Calculated properties

formula & symmetry & case & functional & remark & A_iso(²⁹Si) [MHz] & ²⁹Si dipolar hyperfine coupling T (A∥ = a_iso + 2T) [MHz] \\
\hline
elemental silicon (Si) & - & zirconium interstitial, charge 0, spin 1, about C3v symmetry, nucleus: Si with 4 Si at 2.34 to 2.47 Å and 1 Zr at 2.78 Å, 2.78 Å from the atom with the most spin, mean of 3 alike & r2SCAN on HSE06 geometries & the ground state is unsure; not fully relaxed; the isotropic part lacks core polarization & -5.42 & -6.17 \\
beta-trisilicon tetranitride & No. 176 & phosphorus–phosphorus complex (P_Si–P_Si), charge +1, spin 1/2, about C1 symmetry, nucleus: Si with 4 N at 1.72 to 1.76 Å, 3.02 Å from the atom with the most spin & HSE06 & this charge is never the stable one; the isotropic part lacks core polarization & -22.6 & -1.48 \\
4H-SiC & P63mc & vacancy of C next to a vacancy of Si, 4H polytype, charge -3, spin 1/2, on the hexagonal site of C and the quasi-cubic site of Si, about Cs symmetry, nucleus: Si with 3 C at 1.87 to 1.90 Å, with the most spin & r2SCAN on HSE06 geometries & the isotropic part lacks core polarization & -458 & -49.3 \\
disilicon dinitride oxide (Si2N2O) & No. 36 & titanium substituting for silicon, charge -2, spin 1, about C1 symmetry, nucleus: Si with 1 O at 1.64 Å and 3 N at 1.64 to 1.75 Å, 3.01 Å from the atom with the most spin & DD-PBE0 on HSE06 geometries & this charge is never the stable one; the ground state is unsure; the isotropic part lacks core polarization & -14.1 & -0.56 \\
zincblende GeSi & - & vacancy–fluorine complex (V_Ge–F_i), an ordered alloy, charge -1, spin 1, about Cs symmetry, nucleus: Si with 1 F at 1.63 Å and 3 Si at 2.34 Å, part of the defect, 4.12 Å from the atom with the most spin & DD-PBE0 on HSE06 geometries & the isotropic part lacks core polarization & -0.55 & 0.25 \\
alpha-quartz silicon(IV) oxide & No. 154 & magnesium–nitrogen complex (Mg_Si–N_O), charge -1, spin 1, about C1 symmetry, nucleus: Si with 3 O at 1.60 Å and 1 N at 1.76 Å, 1.76 Å from the atom with the most spin & HSE06 & the isotropic part lacks core polarization & 32.8 & -0.72 \\